Cu-Zn-Ga compound Cu3Zn2Ga [P4/mmm] / r2SCAN, from the Fermi surface / ⟨ω_p⟩ 8.57 eV
V2O5 (vanadium oxide) [P4] / at 0 K, r2SCAN+rVV10 / max. clamped EO coefficient r_ij 17.85 pm/V / maximum clamped electro-optic figure of merit n³r 201.0 pm/V / n³r^S/ε in the optimum orientation (ε ∥ applied field) 9.40 pm/V
Sc3Mg7N2 [P-3m1] / phonons alone in r2SCAN, at 300 K / electron MFP at 300 K from r²SCAN 12.4 nm
CuAlO2 (copper aluminum oxide) [P63/mmc], temperature: 300, grain: 20 / Boltzmann equation in PET-MAD, on a structure that the potential relaxed and DFT didn't / MLIP-BTE ⟨κ_lat⟩ at 300 K 61.31 W/(m K) / MLIP-BTE lattice thermal conductivity κ_L in the best-conducting direction at 300 K 74.66 W/(m K) / smallest eigenvalue of κ_lat (ML potential, phonon BTE, T = 300 K) 54.64 W/(m K) / ratio of largest to smallest principal lattice thermal conductivity at 300 K from the phonon Boltzmann equation with a machine-learnt potential 1.37 / isotropic average of κ_l at 300 K in the absence of isotopic disorder (MLFF-based Boltzmann transport calculation) 62.94 W/(m K) / mean relative phonon linewidth at 300 K (BTE, machine-learning potential) 1.34 %; vs measured: CuAlO2 (delafossite, R-3m): thermal conductivity = 3.5 W/(m K) (298 K, bulk material)
MgV2O4 (magnesium vanadium oxide) [I41/a], temperature: 600 / Boltzmann equation in the hybrid HSE06 / average phonon linewidth-to-frequency ratio at 600 K from the Boltzmann transport equation with HSE06 2.05 % / proportion of lattice thermal conductivity due to interband phonon tunnelling at 600 K (Boltzmann transport, HSE06) 5.28 %
Ba4FeZnN2 (barium iron zinc nitride) [P4/mmm] / DFT (r2SCAN) / G 20 GPa / Young's modulus 50 GPa
Sc5HfN5 (scandium hafnium nitride) [C2/m] / DFT (r2SCAN) / formation energy per atom -1.97 eV/atom
ScTi2N3 (scandium titanium nitride) [Immm], double counting: following, bands: r2scan, kelvin: 600, wavelength: 633 / r2SCAN+DMFT at 600 K with no U on the anions, paramagnetic, from the conductivity under 0.5 eV / plasma energy from the DMFT conductivity integrated up to 0.5 eV 5.95 eV